DFT results

* rutile-type iridium oxide(001), film 4.7 angstroms in thickness: PBEsol vacuum work function 4.86 eV
* tetragonal lead(II) oxide, neutral Li interstitial defect (Li_i), periodic cell with 32 atoms: rev-vdW-DF2 (remark: doubtful: the moment doesn't fit the electron count, so bands are partly filled on this k-mesh) net magnetic moment of the simulation cell (spin only) 0.831 μB, maximum site-projected spin moment 0.039 μB
* γ-germanium nitride: PBE0@PBE theoretical largest gap near EF 4.032 eV, theoretical ε(lowest unoccupied) − ε(highest occupied) 4.032 eV
* FPPbZn (space group P4/nmm, #129): GLLB-SC theoretical Eg 0.78 eV